The (01-11) facet of Pt₂Al₃ [P-3m1] was studied in r2SCAN (remark: on (01−11), S next to Al, H to Pt), where its barrier to splitting adsorbed H2S in r2SCAN equals 0.11 eV and its transition-state energy for splitting H2S in r2SCAN equals -0.383 eV.
Within r2SCAN, the (001) facet of Sc₂PtSi [Amm2] (remark: on the first side of (001), S next to Sc, H to Sc and Si) is found to have a barrier to splitting adsorbed H2S in r2SCAN of 0.06 eV, an energy of H2S's fragments side by side in r2SCAN of -1.66 eV and a transition-state energy for splitting H2S in r2SCAN of -0.56 eV.
The (101) facet of L10 PdZn [P4/mmm] was studied in r2SCAN (remark: on (101), S next to Pd and Zn, H to Pd), where its barrier to splitting adsorbed H2S in r2SCAN equals 0.33 eV, its barrier to splitting gaseous H2S in r2SCAN equals 0.04 eV and its transition-state energy for splitting H2S in r2SCAN equals 0.041 eV.
The (012) facet of ordered NiGe₀.₂₅Si₀.₇₅ [P2₁/m] was studied in r2SCAN (remark: on (012), nearest to Si), where its barrier to splitting adsorbed H2S in r2SCAN equals 0.09 eV and its transition-state energy for splitting H2S in r2SCAN equals -0.323 eV.
Within r2SCAN, the (101) facet of MnNi₄Zn₃ [I4/mmm] (remark: on the MnNi2Zn side of (101), S next to Mn, H to Mn and Ni) is found to have a barrier to splitting adsorbed H2S in r2SCAN of 0.00 eV and a transition-state energy for splitting H2S in r2SCAN of -0.449 eV.